First-principles data

| Compound | Symmetry | Theory | net magnetic moment μ [Bohr magnetons per atom] |
|---|---|---|---|
| RhPt | R3̄m | r2SCAN | 0.00 |